DFT-r2SCAN run on pyrochlore Tb2Sn2O7, at a temperature of 600 K finished: frequency at which the normalised accumulated lattice thermal conductivity reaches 50% = 49 cm^-1, frequency at which the normalised accumulated lattice thermal conductivity reaches 90% = 253 cm^-1
r2SCAN + SOC run on ordered Mg0.25Hg0.75Se (I-42m, tetragonal), mobile electrons (remark: The undoped crystal's own electrons and holes change the coefficient by 10 μV/K or more up to 10¹⁸ per cm³ at 600 K and up to 10¹⁸ at 900 K, and the second set's often at heavier doping and lower temperature too. Those values hang on the gap, and on giving electrons and holes the same relaxation time. r2SCAN usually makes a gap too narrow. HSE06 gives these bands a gap of 0.69 eV) finished: Seebeck coefficient at 900 K and a carrier concentration of 1e+18 cm⁻³ = -130 uV/K, Seebeck coefficient at 900 K and a carrier concentration of 1e+19 cm⁻³ = -124 uV/K
HSE06 + SOC run on In4Te3 (indium telluride) (Pnnm, orthorhombic), mobile electrons finished: Seebeck coefficient at 300 K and a carrier concentration of 1e+18 cm⁻³ = -273 uV/K, Seebeck coefficient at 300 K and a carrier concentration of 1e+19 cm⁻³ = -108 uV/K, Seebeck coefficient at 300 K and a carrier concentration of 1e+20 cm⁻³ = -90 uV/K, Seebeck coefficient at 300 K and a carrier concentration of 1e+21 cm⁻³ = -28 uV/K
r2SCAN+U run on BiFeSbO6 (P-3), at 300 K finished: cubic-to-harmonic force ratio in percent at classical thermal displacements = 15, 100 × τ_4ph⁻¹/τ_total⁻¹ for heat-carrying modes = 5, tunnelling contribution as a percentage of thermal conductivity = 5
r2SCAN+U run on Sr3Fe2O5Cl2 (I4/mmm, tetragonal) finished: linear strain along a (%) per 1% increase in volume = 0.13, linear strain along c (%) per 1% increase in volume = 0.73
PBEsol + SOC run on intermetallic Ir2NbAl (P4/mmm, tetragonal) finished: Tc assuming an effective Coulomb repulsion μ* of 0.10 = 1.5 K, Tc assuming an effective Coulomb repulsion μ* of 0.16 = 0.36 K
DFT-r2SCAN run on Hf4C3 (hafnium carbide) (R-3m, rhombohedral) (remark: without LO-TO splitting) finished: highest Γ-point phonon frequency = 650 cm^-1
DFT-r2SCAN run on TiRh3 (Pm-3m) (remark: without LO-TO splitting) finished: highest Γ-point phonon frequency = 220 cm^-1